{"compound": "monoclinic HfO2", "space_group": "P21/c", "system": "carbon–hydrogen complex (C_O–H_i), net charge +1, at the O lattice position having 3 Hf atoms 2.04 to 2.14 Å away", "method": "DFT (r2SCAN)", "remark": "such values missed their lab check, which had only other elements; the frozen core may make Hf's shifts 10 to 20% too large", "mean initial-state Hf 4f binding energy shift of 2 atoms at 2.4 Å from the defect centre, relative to the pristine crystal [eV]": -0.16, "Hf 4f binding energy shift relative to defect-free bulk in the initial-state approximation (single atom 2.6 Å from the defect centre) [eV]": 0.45, "Hf 4f binding energy shift relative to defect-free bulk in the initial-state approximation (single atom 3.0 Å from the defect centre) [eV]": 0.39, "Hf 4f binding energy shift relative to defect-free bulk in the initial-state approximation (single atom 3.1 Å from the defect centre) [eV]": 0.31, "Hf 4f binding energy shift relative to defect-free bulk in the initial-state approximation (single atom 3.2 Å from the defect centre) [eV]": 0.17, "Hf 4f binding energy shift relative to defect-free bulk in the initial-state approximation (single atom 3.6 Å from the defect centre) [eV]": 0.34}